Simulation summary

amorphous-phase SiO2, θ(F) = 4.1 nm⁻², etch step (*O)2SiF2 + Cl2(g) → (*O)SiClF2 + *OCl (Cl2 breaking the Si-O back bond), initial first coordination shell of one Si: F at 1.56, 1.58 Å and O at 1.60, 1.61 Å, in-plane cell area 1.45 nm² by RPBE//r2SCAN+rVV10 (remark: not checked against measurements; one patch of a glass that a learned potential made; one site of one small amorphous model; the surface is metastable, as it has a lower form) → adsorption energy E_ads prior to reaction, with negative values for exothermic adsorption 0.38 eV, reaction energy referenced to the separated reactants 1.34 eV, reaction energy relative to the separated reactants, at the most favorable site found 1.96 eV
Si(110) surface with each topmost Si atom bonded to one H atom, etch step (*Si)(*SiH)2Si• + NF3(g) → (*Si)(*SiH)2SiF + NF2(g) (the dangling bond taking F from NF3), simulation cell of 1.25 nm² by r2SCAN+rVV10 (remark: not checked against measurements) → adsorption energy ΔE_ads of the unreacted species (more negative = more strongly bound) -0.14 eV, energy of the separated products relative to the separated reactants -3.24 eV, energy of the adsorbed products relative to the separated reactants -3.38 eV, desorption energy E_des of the volatile product 0.14 eV
H-terminated Ge(111) with one H per top-layer Ge atom, etch step (*Ge)GeBr3 + Br(g) → *Ge• + GeBr4(g) (Br• breaking the last Ge-Ge back bond; once the site has reacted with 2 HBr), surface area of 1.25 nm² per cell by HSE06-D3(BJ)//r2SCAN+rVV10 (remark: not checked against measurements; without the halogen atom's spin-orbit coupling) → adsorption energy E_ads prior to reaction, with negative values for exothermic adsorption -0.35 eV, net reaction energy including product desorption, relative to the separated reactants -1.18 eV
α-Al2O3(0001) hydroxylated to 15.3 bridging OH/nm², reaction O-H* + Ge2H6 → O-GeH3* + GeH4 (first ligand exchange; GeH3 = germyl), in-plane supercell area of 1.37 nm² by RPBE//r2SCAN+rVV10 (remark: not checked against measurements) → binding energy of the reactant to the surface (negative if bound) 0.22 eV, energy of the separated products relative to the separated reactants 0.73 eV, energy of reaction ΔEr at the most favourable site studied (reactants and products both separated) 0.49 eV, ΔE (separated reactants → adsorbed products, before desorption) 0.89 eV, desorption energy of the gaseous byproduct -0.16 eV